With r2SCAN, we obtain for YBe₂Si₂ [C2/m] (NM calculation) a volume of 15 Å³ per atom.

With r²SCAN+rVV10, we obtain for Cs₃Au₃Sb₂ [R3̄m] a bulk modulus of 21 GPa.

Calculations on Nb₄MoC₅ [I4/m] with r2SCAN yield an energy of formation of -0.5 eV per atom.

With r2SCAN, we obtain for MgPt4Cd2Zn [P4/mmm] a net moment of 0.0 μB per atom.